Calculated properties

Task: estimate the r2SCAN+rVV10 result for the band of the bend of OH bonded to Si (mixed with the Si-O stretch of OH bonded to Si; motion of the slab's own bonds; the lower in wavenumber of 2 such; 4 modes per cell) at the reacting site after the step O-H* + MoOCl4 → O-MoOCl3* + HCl on hydroxylated α-cristobalite SiO2(101) (single silanols, 4.9 OH/nm²) (1.6 nm² cell) (remark: the product may have lower forms).
Answer: participation of the named motion in the band 62 %

Q: What does r2SCAN+rVV10 give for a C atom (bonded to 3 C and Pt) of intact adsorbed Pt(MeCp)Me3 on bare m-HfO2(-111) surface (coverage 0.76 per nm²)?
A: The smallest bond length d(C–C) is 1.42 angstrom, the longest C-C bond distance is 1.49 angstrom, the C-Pt bond distance is 2.34 angstrom and the z coordinate relative to the highest non-hydrogen atom of the slab without adsorbate is 3.6 angstrom.